DFT results

[r2SCANh] CsCdHgGaSe4 [C2] (remark: doubtful: it includes the strain energy of another functional's geometry): energy of mixing ΔE_mix (reference states: CsHg₂GaSe₄ and CsCd₂GaSe₄, both in space group I222) = 10.45 meV per atom